[TASK on r²SCAN geometries] Zn2SnO4 (P4122) with substitutional Mo_Zn on 3.12% of Zn sites, 7.7×10²⁰ /cm³, neutral dopant in a periodic supercell, site coordinated by 6 O, undoped r2SCAN lattice parameters, without SOC (remark: the same calculation in HSE06 missed its lab check): computed energy gap change due to doping, between the band edges of host character = -0.002 eV